Computed values

At the r2SCAN+D3(BJ)-ATM level, TiSiSb(100) (space group P4/nmm, no. 129) (10.8-Å-thick slab) shows a specific surface energy of 1.68 J m⁻².